Computed values

* unsupported 6-cation-layer HfO2 (-111) slab cleaved from the monoclinic P21/c phase, 2 substitutional Sm (surface-layer Hf site) and 1 V_O per 44 Å² supercell, clean slab: one-shot HSE06 on r2SCAN+rVV10 orbitals and geometries (remark: not checked against measurements) solution energy (taking up bixbyite Sm2O3 and giving off monoclinic HfO2) -0.472 eV per Sm